phenacite-type Ge3N4, (0001) face, 6.2 Å slab by DFT (PBE) => calculated band gap 1.01 eV